With r2SCAN+rVV10, we obtain for an O vacancy close to the o-Hf0.5Zr0.5O2(100)/a-Al2O3 heterointerface (5.9 Å into the orthorhombic Hf0.5Zr0.5O2 from interface 1, total charge 0, reaction: among the atoms of the O vacancy + H2, a step that breaks Zr-H and Hf-H and forms Hf-H) (remark: one path at one site in one model; a more direct path may be much lower; a doubtful saddle; no saddle lies above both ends; not checked against measurements) a TS energy referenced to the separated reactants, neutral site and gas-phase H2 of -0.46 eV.